DFT results

r2SCAN+rVV10 gives Nb2Ni9Cu (No. 123) a density of states within about 0.4 eV of the Fermi level of 0.670 states/eV per atom.
DFT (LDA) gives Ti2GaN (No. 194) a density of states within about 0.4 eV of the Fermi level of 0.431 states/eV per atom.
r2SCAN-L predicts that hexagonal magnesium diboride has a density of states within about 0.4 eV of the Fermi level of 0.209 states/eV per atom.
SOGGA gives a lead dopant on a germanium site in La10Ge3As3 (No. 189) (substituted fraction x = 1/6) a density of states within about 0.4 eV of the Fermi level of 1.014 states/eV per atom.
r2SCAN+D3(BJ)-ATM predicts that a gold dopant on a platinum site (site 2 of 3) in Sc2Pt5Ge (No. 55) (10% Au doping) has a density of states within about 0.4 eV of the Fermi level of 0.430 states/eV per atom.
DFT-PBEsol predicts that TaNbAl2 (No. 123) has a density of states within about 0.4 eV of the Fermi level of 0.486 states/eV per atom.
HSE06+D3(BJ) predicts that a neutral sulfur-on-platinum antisite defect (site 3 of 5) in Pt5S5Se3Te2 (No. 156) (supercell of 45 atoms) has a density of states within about 0.4 eV of the Fermi level of 0.197 states/eV per atom.
DFT-PBEsol predicts that a molybdenum dopant on an aluminum site in B8 aluminum phosphide (substituted fraction x = 1/24) has a density of states within about 0.4 eV of the Fermi level of 0.224 states/eV per atom, a spin polarisation near the Fermi level of 8.49 %, a net spin moment of the cell of 2.295 μB and a largest spin moment on one atom of 1.212 μB.
r2SCAN+rVV10 gives Ni substituting for Nb in NbIr (P4/mmm) (1 in 16) a density of states within about 0.4 eV of the Fermi level of 0.715 states/eV per atom.
MS-B86bl predicts that a neutral antimony self-interstitial in NiAu2Sb6 (No. 162) (supercell of 27 atoms) has a density of states within about 0.4 eV of the Fermi level of 0.495 states/eV per atom.
TM gives RuCuO4 (Pnc2) a density of states within about 0.4 eV of the Fermi level of 0.565 states/eV per atom.
DFT-r2SCAN predicts that Mg3PdAl (No. 59) has a density of states within about 0.4 eV of the Fermi level of 0.349 states/eV per atom.
DFT (LDA) gives a neutral zirconium vacancy in ZrCuGa (No. 216) (supercell of 48 atoms) a density of states within about 0.4 eV of the Fermi level of 0.497 states/eV per atom.
DFT-PBEsol predicts that a neutral Ce vacancy in CeRh3B2 (P6/mmm) (36-atom cell) has a density of states within about 0.4 eV of the Fermi level of 1.141 states/eV per atom, a spin polarisation near the Fermi level of 27.31 %, a net spin moment of the cell of 1.896 μB and a largest spin moment on one atom of 0.448 μB.
DFT-r2SCAN predicts that a platinum dopant on a copper site (next to 4 Ag, 4 Co and 4 Cu) in CoAgCu3 (No. 107) (substituted fraction x = 1/15) has a density of states within about 0.4 eV of the Fermi level of 0.527 states/eV per atom, a spin polarisation near the Fermi level of -49.07 %, a net spin moment of the cell of 9.605 μB and a largest spin moment on one atom of 1.939 μB.
r2SCAN+SOC gives Cl substituting for S (site 1 of 3) in Ta4MoS3Se7 (Cm) (1 in 9) (remark: doubtful: the cells may differ in a second way, such as a distortion that only some of them made, so their differences needn't come from the stated change) a density of states within about 0.4 eV of the Fermi level of 0.469 states/eV per atom.
DFT-HSE06 gives Bi substituting for Sb in LaRhNiSnSb (Cmme) (1 in 6) a density of states within about 0.4 eV of the Fermi level of 0.433 states/eV per atom.
DFT-PBEsol predicts that an arsenic dopant on a nitrogen site (site 1 of 3) in ScHf5N5 (No. 2) (substituted fraction x = 1/15) has a density of states within about 0.4 eV of the Fermi level of 0.320 states/eV per atom.
vdW-DF-C09 predicts that W3Ir (No. 223) has a density of states within about 0.4 eV of the Fermi level of 0.971 states/eV per atom.
DFT-PBEsol gives a neutral scandium-on-iridium antisite defect (site 1 of 3) in Sr2ScIr4Ge3 (No. 115) (supercell of 30 atoms) a density of states within about 0.4 eV of the Fermi level of 0.508 states/eV per atom.
rVV10 predicts that a neutral sulfur vacancy (site 4 of 4) in TaNb2MoS8 (No. 187) (supercell of 48 atoms) has a density of states within about 0.4 eV of the Fermi level of 0.459 states/eV per atom, a spin polarisation near the Fermi level of -3.63 %, a net spin moment of the cell of 2.6 μB and a largest spin moment on one atom of 0.184 μB.
MS1 gives a platinum dopant on a tantalum site in C15 TaCr2 (substituted fraction x = 1/8) a density of states within about 0.4 eV of the Fermi level of 0.887 states/eV per atom.
optB86b-vdW gives neutral hydrogen in an interstitial position in Ca2Ir3Si (No. 166) (supercell of 24 atoms) a density of states within about 0.4 eV of the Fermi level of 0.599 states/eV per atom.
DFT-r2SCAN predicts that a sulfur dopant on a phosphorus site (next to 4 Nb, 4 P and 1 Ta) in TaNbSi2P2 (No. 99) (substituted fraction x = 1/16) has a density of states within about 0.4 eV of the Fermi level of 0.223 states/eV per atom.